With r2SCAN+D3(BJ), we obtain for hexagonal vanadium(IV) selenide (VSe<sub>2</sub>) (P6<sub>3</sub>/mmc, #194) (at the lattice parameters of VS<sub>2</sub>) a mean distance to the nearest neighbour of 2.430 Å and a mean distance from the Se site to its 3 nearest neighbours of 2.430 Å. Calculations on CrSi2-type tantalum digermanide (shear strain of +2.25% between the [0001] and [1-100] directions) with r²SCAN yield a mean distance to the nearest neighbour of 2.652 Å, a shortest distance from Ta to its first shell of neighbours of 2.658 Å and a longest distance from Ta to its first shell of neighbours of 2.896 Å. Calculations on orthorhombic Na<sub>4</sub>In<sub>2</sub>PSb (Amm2, #38) (at the lattice parameters of Na<sub>4</sub>Ag<sub>2</sub>PSb) with r²SCAN yield a mean distance to the nearest neighbour of 2.883 Å and a mean distance from the In site to its 4 nearest neighbours of 2.851 Å. Calculations on hexagonal Ti<sub>3</sub>ZrC<sub>4</sub> (P-6m2, #187) (at the lattice parameters of Hf<sub>3</sub>ZrC<sub>4</sub>) with r²SCAN yield a mean distance to the nearest neighbour of 2.278 Å and a mean distance from the Ti site to its 6 nearest neighbours of 2.289 Å.